MgCd2Zn2Se5 (R3m), neutral Cd vacancy (site 1 of 2), 40-atom cell, from the pure elements / GGA-PBEsol / formation energy: 3.06 eV
La8SiBi5 (I-4), neutral interstitial O atom (O(i)), supercell size: 28 atoms, reference: pure elements / SevenNet-0 (machine-learned potential) / formation energy: -4.89 eV
AlGa4Zn3Ca2 (P-4m2), neutral native Ca interstitial (Ca(i)), supercell size: 30 atoms, reference: pure elements / r²SCAN / formation energy: 2.58 eV
Co5TaTi6 (Immm), neutral Ti vacancy (VTi) (next to 7 Co, 1 Ta and 6 Ti), supercell size: 24 atoms, reference: pure elements / PET-OMat-S (machine-learned potential) / formation energy: 2.52 eV
Ca2AuGa (Fm-3m), neutral Ga interstitial, 32-atom cell, from the pure elements / GGA-PBEsol / formation energy: 0.77 eV
Zr3HfN4 (P-6m2), neutral Zr vacancy (VZr) (site 1 of 2), supercell size: 32 atoms, reference: pure elements / OFR2 (remark: doubtful: it includes the strain energy of another functional's geometry) / formation energy: 4.32 eV
AlGa5N3P3 (Cm), neutral Ga vacancy (VGa) (next to 4 P), supercell size: 36 atoms, reference: pure elements / MS1 (remark: doubtful: it includes the strain energy of another functional's geometry) / formation energy: 2.54 eV
ZrHfAsP (P-6m2), neutral Hf vacancy (VHf), supercell size: 32 atoms, reference: pure elements / r²SCAN+SOC (remark: doubtful: it includes the strain energy of another functional's geometry) / formation energy: 3.32 eV
InMnV6 (Pm-3), neutral Mn vacancy (Vac(Mn)), supercell size: 32 atoms, reference: pure elements / GGA-PBEsol / formation energy: 3.56 eV
InNi2Mg (P4/mmm), neutral Mg antisite on the Ni site (MgNi), supercell size: 32 atoms, reference: pure elements / GGA-PBEsol / formation energy: 0.68 eV
AuOCl (R-3), neutral O vacancy (VO), supercell size: 36 atoms, reference: pure elements / MACE-MPA-0 (machine-learned potential) / formation energy: 1.52 eV
PdTi8Si2Sb4 (C2), neutral interstitial Ar atom (Ar(i)), supercell size: 30 atoms, reference: pure elements / HSE (remark: doubtful: it includes the strain energy of another functional's geometry) / formation energy: 5.25 eV